DFT results

monoclinic ordered Li3PTe3.5Se0.5 (Pm) / HSE (remark: doubtful: it includes the strain energy of another functional's geometry) / mixing enthalpy with respect to Pmn21 Li3PSe4 and Pmn21 Li3PTe4 1.129 meV atom⁻¹